First-principles data

## Cr5RuV6 (space group Immm, #71)
DFT-r2SCAN results
states at the Fermi level: 0.72 per eV per atom

## Br5PuTl (space group C2/c, #15)
r2SCAN+U results
sizes of spin moments (with spin-orbit coupling, Pu): 3.83 μB

## CaSc2Te4 (space group P2/m, #10)
r2SCAN+rVV10 shifted to the HSE06 gap results
refractive index at long wavelengths: 2.95
electronic permittivity: 8.70
refractive index at 589 nm: 3.85
birefringence at long wavelengths: 0.296
birefringence at 589 nm: 0.984
onset of direct absorption at 1 per μm: 1.78 eV

## C4IrTi6 (space group Cmcm, #63)
DFT-r2SCAN results
energy of formation: -0.9 eV per atom